ZrHf3Se8, 2D form, +1.5% biaxial strain in its plane by r2SCAN → ionization energy 6.1 eV
rhombohedral Al7CCl12 in R-3, No. 148 by PET-MAD-S 1.6 (machine-learned potential) → energy of formation -1.1 eV/atom